Computed values

crystal; symmetry; functional; electron-phonon resistivity at 300 K [μΩ·cm]
L10 PtZn; No. 123; PBEsol; 3.1